DFT results

- CH3OH* decomposition to CH2OH* + H* over Ru(0001) in the presence of coadsorbed ethylcyclopentadienyl (EtCp) at 1.3 nm⁻², surface cell area 1.59 nm²: r2SCAN+rVV10//rev-vdW-DF2 (remark: not checked against measurements) reaction energy (each species adsorbed separately) -0.39 eV
- Si(001) 2×1 surface without co-adsorbates, reaction SiH2* → SiH* + H* (decomposition of an adsorbed fragment; the group's H moves to a surface Si atom that is bonded to its site) bridging neighbouring atoms of two dimers in one row (Ge and Ge), 2.36 nm² surface cell: rev-vdW-DF2//r2SCAN+rVV10 (remark: not checked against measurements) reaction energy (to the product, at the best site found) -0.65 eV
- the reaction MoO(NH)(OH)* → Mo(NH)(OH)* + O* on Mo/N-terminated β-Mo2N(001): r2SCAN+rVV10//rev-vdW-DF2 (remark: this method puts whole depositions too far uphill) reaction energy (each species adsorbed separately) 0.25 eV
- elementary step HCOOH* → HCOO* + H* on O-covered Mo(110) with 6.2 preadsorbed O atoms per nm², surface cell area 1.12 nm²: rev-vdW-DF2 (remark: not checked against measurements; the layer rearranges into a higher form than its reference, and a lower one may exist) reaction energy (each species adsorbed separately) -1.07 eV
- the reaction Al(N(CH3)2)3F* → Al(N(CH3)2)2F* + N(CH3)2* on Al/Rh-terminated RhAl(110): r2SCAN+rVV10//rev-vdW-DF2 (remark: this method puts whole depositions too far uphill) reaction energy (each species adsorbed separately) -0.37 eV
- the reaction Ti(CH3CH(CH3)O)2* → Ti(CH3CH(CH3)O)(CH3C(CH3)O)* + H* on Al-terminated Al3Ti(110): RPBE//rev-vdW-DF2 (remark: this method puts whole depositions too far uphill; the program warned about an electronic state) reaction energy (each species adsorbed separately) 0.90 eV
- SiO2 (amorphous, dried, strained exposed Si, 1.4 free OH/nm²), reaction [C6H6N]* + Ru(tmm)(CO)3 → [C6H6N]Ru(tmm)(CO)2* + CO (Ru(tmm)(CO)3 = tricarbonyl(trimethylenemethane)ruthenium) at a full inhibitor layer of aniline (bound by aniline → C6H6N* + H*; 1.4 per nm²), less one molecule per cell,, 1.45 nm² supercell: HSE06-D3(BJ)//r2SCAN+rVV10 (remark: not checked against measurements; one patch of a glass that a learned potential made; the separated products may be too high; the slab has a lower form) reaction energy (from the separated reactants to the separated products) 1.43 eV
- elementary step W(CH3)Cl4* + * → WCl4* + CH3* on W(110): optB88-vdW//rev-vdW-DF2 (remark: this method puts whole depositions too far uphill) reaction energy (each species adsorbed separately) -0.50 eV
- reaction Cu(iPr-amd)* + O* → Cu(CH3CH(CH3)NC(CH3)NC(CH3)CH3)* + OH* on Cu(111), iPr-amd: N,N'-diisopropylacetamidinate: rev-vdW-DF2 (remark: this method puts whole depositions too far uphill) reaction energy (each species adsorbed separately) -0.63 eV
- a-Si3N4 with 4.3 NH2/nm² and 4.3 NH/nm², reaction N-[C2H6ClSi]* + HfCl4 → N-HfCl3* + [C2H6ClSi]Cl at a full inhibitor layer of dichlorodimethylsilane (bound by SiMe2Cl2 + H* → SiC2H6Cl* + HCl; 2.6 per nm²), less one molecule per cell,, 1.16 nm² supercell: HSE06-D3(BJ)//r2SCAN+rVV10 (remark: not checked against measurements; its edge-sharing tetrahedra may be unusually reactive; one patch of a glass that a learned potential made; the slab has a lower form) reaction energy (from the separated reactants to the separated products) 0.34 eV
- bond-breaking step that turns adsorbed Ti(NH2)I3 into adsorbed Ti(NH2)I2 plus iodine adatom on N/Ti-terminated TiN(100): RPBE//rev-vdW-DF2 (remark: this method puts whole depositions too far uphill) reaction energy (each species adsorbed separately) 0.37 eV
- bare Co(0001) surface, reaction Hf(NMe2)4 → C8H23HfN4* + H* (by C-H scission; Hf(NMe2)4 = tetrakis(dimethylamido)hafnium) at a full inhibitor layer of acetylacetone (enol) (bound by Hacac → C5H7O2* + ½ H2; 2.7 per nm²), 1.47 nm² supercell: rev-vdW-DF2//r2SCAN+rVV10 (remark: not checked against measurements; a product has no bond to the surface, and might desorb; the inhibitors move aside, over an unknown barrier) reaction energy (from the separated reactants to the adsorbed products) 0.48 eV